Simulation summary

compound & symmetry & system & functional & remark & result & measured \\
\hline
SnSi7C8 & P3m1 & - & GGA-PBE & - & E_f -0.06 eV/atom & - \\
Sn4GeSi7 & Cm & - & GGA-PBEsol & - & volume 24.6 Å3/atom & - \\
β-GaS & P63/mmc & started as P63/mmc & PBE+D3(BJ) & - & mass per unit volume 3.920 g/cm3; mean nearest-neighbor separation 2.341 Å; lattice parameter a 3.591 Å; unit cell dimension c 15.45 Å; shortest interatomic distance involving Ga 2.341 Å & density 3.75 g/cm³ (hexagonal), a = 3.585 Å (GaS type) \\
InGaS2 & - & two-dimensional (2D) nanosheet & r²SCAN & doubtful & conduction band minimum below the vacuum level 4.41 eV & - \\
Ge3Si2C7 & Cm & - & GGA-PBE & - & volume 11.1 Å3/atom & - \\
Cs2LiInCl6 & R-3m & (0001) in-plane biaxial strain of +1.6% & GGA-PBEsol & - & harmonic average of the effective mass of holes over crystal directions 1.670 m_0; ΔE vs. the undeformed cell 1.426 meV per atom; mean in-plane normal stress in the tension-positive convention 0.586 GPa & - \\
YHg & Pm-3m & +2% biaxial strain in the (001) plane & GGA-PBEsol & - & density of electronic states g(E) within roughly 0.2 eV on either side of the Fermi level 1.122 states/eV per atom; average Fermi velocity 3.302 10⁵ m/s; ΔE vs. the undeformed cell 5.297 meV per atom; mean in-plane normal stress in the tension-positive convention 1.611 GPa & - \\
LiPd2Cu & Fm-3m & - & GGA-PBE & - & volume 13.5 Å3/atom & - \\